| crystal | space group | case | method | remark | result |
|---|---|---|---|---|---|
| single Cu adatom on the Mo(110) surface alloy with 25 at.% Au in the outermost layer | - | - | transition-state theory on r2SCAN+rVV10 | not checked against measurements; the added element's arrangement is assumed | rate per path of hopping in the easiest direction (25 °C) 570 s⁻¹; rate per path of hopping in the easiest direction (100 °C) 48000 s⁻¹; rate per path of hopping in the easiest direction (250 °C) 7.5e+06 s⁻¹; rate per path of hopping in the easiest direction (400 °C) 1.2e+08 s⁻¹ |
| Zn/O co-substituted wurtzite Al₀.₆₇Sc₀.₃₃N (8.33% of cation sites Zn, 8.33% of anion sites O) | - | σ = 0, single SQS configuration, Al₂₈Sc₁₆Zn₄N₄₄O₄ | DFT-LDA | the same calculation in r2SCAN+rVV10 missed its lab check | optical permittivity perpendicular to c 5.38; optical permittivity along c 5.72 |
| Si(100)-(2×1), with one OH and one H on each dimer, and every OH on the same side of the row | - | etch step (*Si)2(*SiH)Si(OH) + H2O(g) → (*Si)2Si(OH)2 + *SiH2 (H2O breaking the Si-Si dimer bond), 1.18 nm² cell | HSE06-D3(BJ)//r2SCAN+rVV10 | not checked against measurements | adsorption energy before reaction (negative if bound) -0.63 eV; reaction energy (from the separated reactants to the product) -0.88 eV |
| OH-terminated a-WO₃ (4.1 OH/nm²) as a model for tungsten native oxide | - | reaction OH* + BuPO3H2 → O2P(OH)Bu* + H2O (BuPO3H2 = butylphosphonic acid), 1.46 nm² slab cell, gas phase at 10 Pa | transition-state theory on HSE06-D3(BJ)//r2SCAN+rVV10 | r2SCAN+rVV10 missed its lab check on sticking probabilities; an upper limit; from a constrained structure, not a true saddle; one patch of a glass that a learned potential made; with estimated vibrations | log10 of the net rate per site in s⁻¹, ignoring competing reactions (150 °C) -0.1; log10 of the net rate per site in s⁻¹, ignoring competing reactions (250 °C) 1.9; log10 of the net rate per site in s⁻¹, ignoring competing reactions (350 °C) 1.2; log10 of the net rate per site in s⁻¹, ignoring competing reactions (450 °C) 0.6 |
| amorphous HfO₂ with 6.7×10¹⁴ OH/cm² | - | reaction [C5H7O2]* + Hf(OtBu)4 → OtBu* + [C5H7O2]Hf(OtBu)3* (Hf(OtBu)4 = tetrakis(tert-butoxo)hafnium) at a full inhibitor layer of acetylacetone (enol) (bound by Hacac + OH* → C5H7O2* + H2O; 3.3 per nm²), A = 1.19 nm² per cell | r2SCAN+rVV10 | an unconfirmed saddle; one patch of a glass that a learned potential made | reacting Hf-O distance at the transition state (shortest of 4) 2.04 Å; reacting Hf-O distance at the transition state (longest of 4) 3.52 Å |
| an O vacancy holding two H in amorphous InGaZnO4 (cooled at 270 K/ps) | - | mean over sites | r2SCAN meta-GGA | a learned potential made the glass; not checked against measurements | lowest single-hop barrier (charge 0, H moves among the metals) 0.90 eV; lowest single-hop barrier (charge 0, from two H on metals to one H on metal and a hydroxyl) 1.27 eV |
| gaseous Fe(chd)(CO)2 | - | name: dicarbonyl(1,3-cyclohexadiene)iron | ωB97M-V//ωB97X-D3(BJ) | a ground state's spin is unsure | ground-state spin multiplicity 1 |
| one Na atom on free-standing monolayer 1H-WS2 with one S vacancy in the upper face | - | - | HSE06+rVV10 on r2SCAN+rVV10 geometries | the same calculation in r2SCAN+rVV10 missed its lab check | binding energy (at its deepest site, against the free atom, positive if bound) 2.21 eV; energy relative to the free atom (at the transition state for passing through) 6.42 eV; energy relative to an adatom on the pristine sheet (at its deepest site) -1.25 eV; energy relative to an adatom on the pristine sheet (at the transition state for passing through) 7.38 eV |
| an O vacancy near the interface of amorphous Al2O3 on amorphous In3GaZn2O8 | - | 5.2 Å into the amorphous In3GaZn2O8 from interface 2, at a site bonded to 2 In + 2 Zn | TASK | one site in one model; shallow levels aren't counted; a lower structure may be missing | stable charge with the Fermi level at the VBM of amorphous In3GaZn2O8 2 e; stable charge with the Fermi level at the CBM of amorphous In3GaZn2O8 0.00 e |
| Si₃Ge (P-4m2) with a substitutional Sb concentration of 7.5×10²⁰/cm³ (6.25% of Ge lattice sites) | - | ordered-alloy model without spin-orbit coupling, periodic arrangement of neutral dopant atoms, undoped bulk r2SCAN cell dimensions | r2SCAN meta-GGA | not checked against measurements | shift of the valence band edge on doping (aligned at the host's cores) -0.044 eV; spectral weight kept by the valence band edge 100 %; share of the valence band edge on Sb 2.7 %; shift of the conduction band edge on doping (aligned at the host's cores) -0.110 eV; spectral weight kept by the conduction band edge 96 %; share of the conduction band edge on Sb 6.0 % |
| Al6 cluster adsorbed on monolayer WS₂ | - | putative global minimum, unreacted with the surface | DFT (PBEsol) | the same calculation in r2SCAN+rVV10 missed its lab check; a larger cell may hold a lower, longer shape | binding energy per atom against isolated adatoms (positive if bound) 1.15 eV; energy to detach one atom as an isolated adatom 2.14 eV; energy per atom relative to the bulk metal 1.34 eV; binding energy per atom against free atoms (positive if bound) 2.47 eV; energy to split into adsorbed clusters of 4 and 2 atoms 2.83 eV; energy to split into adsorbed clusters of 3 and 3 atoms 3.51 eV |
| amorphous gallium zinc oxide with an atomic Ga:Zn ratio of 1:5 | - | O atom (bonded to 4 Zn; 3.31 Å from the defect) at an O vacancy holding two H (charge +2; as one H on metal and a hydroxyl; the missing O was bonded to 4 Zn; nearest metals Zn at 2.1 Å, Zn at 2.2 Å, Zn at 2.3 Å, Zn at 2.8 Å and Zn at 3.7 Å) | r2SCAN meta-GGA | not checked against measurements; a learned potential made the glass; without the cell's charged background, about 0.2 eV higher per unit of positive charge; with the core hole its sign may differ | initial-state O 1s binding-energy shift (relative to its element's mean in the defect-free film) 0.32 eV; initial-state O 1s binding-energy shift (relative to the same atom without the defect) 0.22 eV |
| gas-phase reaction BCl2(OiPr) → BCl2 + OiPr | - | - | a collision-limit estimate on CCSD(T)//PBE0-D3(BJ) | not checked against measurements | log10 of an upper bound on the high-pressure rate constant in s⁻¹ (200 °C) -44.3; log10 of an upper bound on the high-pressure rate constant in s⁻¹ (300 °C) -33.1; log10 of an upper bound on the high-pressure rate constant in s⁻¹ (400 °C) -25.3 |
| beta-Si₃N₄ (0001) surface, 6.0 NH₂/nm² + 6.0 NH/nm² | - | reaction N-SiH2I* + NH3 → N-SiH2(NH2)* + HI (co-reactant's ligand exchange; following N-H* + SiH2I2 → N-SiH2I* + HI; the grafted Si is bonded to one NH of the surface), A = 1.50 nm² per surface cell | transition-state theory on r2SCAN+rVV10 | this method missed its lab check on barriers; the products lie above the transition state | log10 of the rate of crossing the barrier in s⁻¹ (from the gas at 1 Torr, per free site, 100 °C) 0.0; log10 of the rate of crossing the barrier in s⁻¹ (from the gas at 1 Torr, per free site, 200 °C) 0.4; log10 of the rate of crossing the barrier in s⁻¹ (from the gas at 1 Torr, per free site, 300 °C) 0.7; log10 of the rate of crossing the barrier in s⁻¹ (from the gas at 1 Torr, per free site, 400 °C) 0.9; log10 of the rate constant of crossing the barrier in s⁻¹ (from the adsorbed state, 100 °C) 5.8; log10 of the rate constant of crossing the barrier in s⁻¹ (from the adsorbed state, 200 °C) 7.0 |
| clean Cu(111) surface | - | reaction Hf(NMe2)4 → Hf(NMe2)3* + NMe2* (Hf(NMe2)4 = tetrakis(dimethylamido)hafnium) at a full inhibitor layer of hexanethiol (bound by HexSH → C6H13S* + ½ H2; 6.1 per nm²), less one molecule per cell,, 1.48 nm² slab cell, gas phase at 10 Pa | transition-state theory on optB88-vdW//r2SCAN+rVV10 | not checked against measurements; a surface atom is drawn up, over an unknown barrier; from a constrained structure, not a true saddle; its electronic state is in doubt; the final products' energy is unknown; with estimated vibrations | log10 of the net rate per site in s⁻¹, ignoring competing reactions (150 °C) -45.2; log10 of the net rate per site in s⁻¹, ignoring competing reactions (250 °C) -37.6; log10 of the net rate per site in s⁻¹, ignoring competing reactions (350 °C) -32.4 |
| near-interface oxygen vacancy in a-SiO₂/a-InGaZnO₄, structural model 2 | - | site in the amorphous SiO₂ film, 5.7 Å off interface 2, CN = 2 (Si) | HSE06 hybrid DFT | one site in one model; a metastable level; not converged with the cell's size; this method missed its lab check | transition level above valence band of amorphous InGaZnO4 (+1/0) 2.34 eV; transition level below conduction band of amorphous InGaZnO4 (+1/0) 0.28 eV; transition level above valence band of amorphous SiO2 (+1/0) 3.38 eV; transition level below conduction band of amorphous SiO2 (+1/0) 4.09 eV |
| amorphous mixed oxide of indium, gallium and zinc in the atomic proportions 1:1:4 | - | Zn atom (bonded to 5 O; 3.16 Å from the defect) at interstitial H (charge -1; as H on metal; nearest metals In at 1.8 Å, In at 2.0 Å, Zn at 3.0 Å, Zn at 3.0 Å and Zn at 3.2 Å) | r2SCAN meta-GGA | not checked against measurements; a learned potential made the glass; usually not the lowest form at this charge; includes a lasting rearrangement of the glass; without the cell's charged background, about 0.2 eV higher per unit of positive charge; with the core hole its sign may differ | initial-state Zn 1s binding-energy shift (relative to its element's mean in the defect-free film) -0.17 eV; initial-state Zn 1s binding-energy shift (relative to the same atom without the defect) 0.15 eV |
| Sc-Nb co-doped m-ZrO₂ (P21/c), 6.25 cat% Sc and 6.25 cat% Nb | - | σ = 0, single SQS configuration, Zr₂₈Sc₂Nb₂O₆₄ | r2SCAN+rVV10 | - | mean static permittivity (at fixed strain) 20.6; lowest principal static permittivity (at fixed strain) 16.5; middle principal static permittivity (at fixed strain) 21.8; highest principal static permittivity (at fixed strain) 23.4 |
| F on O's site in amorphous In-Ga-Zn oxide (In:Ga:Zn = 2:1:1) | - | mean over sites | r2SCAN meta-GGA | a learned potential made the glass; not checked against measurements; some sites trap no further electrons; some of its traps are shallow in r2SCAN, and may ionise in a larger cell | transition level below conduction band (+1/-1) -1.00 eV |
| gaseous SiOClBr | - | name: bromochlorooxosilicon | ωB97M-V//ωB97X-D3(BJ) | not checked against measurements | vertical electron affinity 0.44 eV; adiabatic electron affinity 1.85 eV; anion vertical detachment energy 3.09 eV |
| amorphous In₂O₃ | - | In atom (bonded to 4 O; to 5 O without the defect; 2.36 Å from the defect) at an O vacancy holding one H (charge +1; as H on metal; the missing O was bonded to 4 In; nearest metals In at 2.2 Å, In at 2.2 Å, In at 2.4 Å, In at 2.6 Å and In at 3.6 Å) | HSE06 on r2SCAN geometries | such values missed their lab check, which had only other elements; a learned potential made the glass; includes a lasting rearrangement of the glass; the sign means little, as η is near 1 | quadrupole coupling C_Q of ¹¹⁵In 245 MHz |
| bare rutile TiO2(110) | - | ordered monolayer of the phosphonic acid C8H19O3P (R-PO(OH)2 → RPO3H* + H*, R = octyl, H* on a surface anion) | BEEF-vdW on rev-vdW-DF2 geometries | not checked against measurements; sensitive to the slab's thickness; a small difference, which magnifies errors; at one density or more, not every molecule is bonded to the surface; at one density or more, protons moved, so the layer isn't quite the equation's product | reaction energy per added molecule (on going from 3.49 to 5.23 per nm², negative if favourable) -0.7 eV |
| lone Cu ad-atom directly on AlN(101̄0), with no layer in between | - | - | r2SCAN+rVV10 | this method missed its lab check on barriers | hopping diffusion barrier in the easiest direction 0.566 eV; hopping diffusion barrier in the second easiest direction 1.267 eV |
| elementary step SiH₂N(C(CH₃)(NCH(CH₃)₂))(CH(CH₃)₂)* → SiH₂* + iPr-AMD* over Co(0001) | - | iPr-amd: N,N'-diisopropylacetamidinate | harmonic transition-state theory on RPBE//rev-vdW-DF2 | the barrier may be far too high, as the path may not begin at the reactant's lowest pose; further bonds break past the saddle | log10 of the forward rate constant in s⁻¹ (200 °C) -5.0; log10 of the forward rate constant in s⁻¹ (300 °C) -2.1; log10 of the forward rate constant in s⁻¹ (400 °C) 0.0; log10 of the backward rate constant in s⁻¹ (300 °C, per site at unit coverages) -2.4 |
| rutile TiO2 with 1 Sc for Ti and 1 interstitial H in 8 formula units | - | lowest arrangement found, stress-free, space group P1, the ideal rutile cell's axes a ≤ b | DFT-LDA | not checked against measurements; undoped rutile TiO2 comes out much too soft; includes local shifts around the defects | mean polar displacement of Ti along a 0.041 Å; mean polar displacement of Ti along b 0.007 Å; mean polar displacement of Ti along c 0.000 Å; ionic polarization from formal charges 7.0 μC/cm² |
| gas-phase dissociation InMe2(SH) → InMe2 + SH | - | - | CCSD(T)//ωB97X-D3(BJ) | not checked against measurements | bond dissociation energy at 0 K 3.42 eV |
| gas-phase dissociative ionization e⁻ + SiH2(SMe) → SiH(SMe) + H⁺ + 2 e⁻ | - | - | CCSD(T)//ωB97X-D3(BJ) | not checked against measurements | thermochemical threshold energy at 0 K 15.82 eV |
| Ge | Fd3̄m | uniaxial tension along [111] superimposed on a constant hydrostatic tensile stress of 2 GPa, other stress components relaxed, stress and strain relative to the hydrostatic state | r2SCAN meta-GGA | - | transverse strain (along [1-10], at 1% tensile strain) -0.1 %; transverse strain (along [1-10], at 2.5% tensile strain) -0.2 %; transverse strain (along [1-10], at 5% tensile strain) -0.4 %; transverse strain (along [1-10], at 7.5% tensile strain) -0.5 %; transverse strain (along [1-10], at 10% tensile strain) -0.7 %; transverse strain (along [1-10], at 12.5% tensile strain) -0.7 % |
| [Sn(C₂H₄NO₂)(H₂O)₂]⁺(aq) | - | distorted seesaw, singlet, ligand bound by 1 amine N and 1 carboxyl O; ligand, in any protonation state: glycinate | ωB97M-V/SMD//B3LYP-D4 with no outer waters | - | HOMO energy -9.825 eV; LUMO energy (may be a diffuse state) 0.443 eV; continuum solvation energy -386.2 kJ/mol; dipole moment (about the center of mass) 15.45 D |
| baddeleyite (ZrO₂) | - | Al–H complex (Al(Zr)–Hᵢ), charge 0, atom: Al with 6 O at 1.87 to 2.13 Å, part of the defect | PBEsol ΔSCF on r2SCAN geometries | such values missed their lab check, which had only other elements | core-level Al 2p binding-energy shift (relative to Al on Zr's site at charge -1) 0.14 eV |
| reaction SiF* + H* → HF* + Si* on Si-terminated MnP-type RhSi(011) (axes b < a < c) | - | - | RPBE//rev-vdW-DF2 | not checked against measurements | reaction energy (each species adsorbed separately) 1.22 eV |
| amorphous Al₂O₃ with 7.2×10¹⁴ OH/cm² | - | reaction O-H* + Ru(EtCp)(dmpd) → O-Ru(EtCp)* + Hdmpd (Ru(EtCp)(dmpd) = (2,4-dimethylpentadienyl)(ethylcyclopentadienyl)ruthenium), A = 1.11 nm² per cell | r2SCAN+rVV10 | one patch of a glass that a learned potential made; the slab has a lower form | length of the new Ru-O bond in the product 2.06 Å |